formula, symmetry, case, theory, E_form [eV]
Mn3WO6, R-3, "neutral W vacancy, W-rich", DFT-r2SCAN, 4.78
hexagonal Cr₃AlC₂, "P6₃/mmc, no. 194", "neutral point defect V_Al, in the aluminum-rich limit", DFT-r2SCAN, 2.27
ZnMnTe2, R3m, "neutral Te vacancy, Te-rich", r²SCAN+rVV10, 3.46
alpha-quartz GeO₂, -, "neutral point defect V_O, in the oxygen-rich limit", DFT-r2SCAN, 3.35
CdSc2S4, Fd-3m, "neutral S vacancy, S-rich", DFT-r2SCAN, 3.48
monoclinic Pr₃UN₄, "P2/c, no. 13", "neutral point defect V_N, in the nitrogen-rich limit", r²SCAN+rVV10, 4.05
orthorhombic Cd₃Zn₂TeSe₄, "Imm2, no. 44", "neutral point defect V_Cd, in the cadmium-rich limit", r²SCAN+rVV10, 2.39
spinel CuInSnS₄, "Imma, no. 74", "neutral point defect V_In, in the indium-rich limit", DFT-r2SCAN, 4.49